First-principles data

| compound | space group | system | theory | transition level ε(+1/0) measured from the VBM [eV] | transition level ε(+1/0) measured down from the CBM [eV] |
|---|---|---|---|---|---|
| monoclinic hafnium dioxide | P2₁/c | nearest-neighbor Al_{Hf}–V_{O} pair, O site in a shell of 3 Hf, mean radius 2.08 Å, charge states +1 and 0 with net moments of 0 μB and 1 μB respectively | DD-r2SCAN | 4.69 | 1.89 |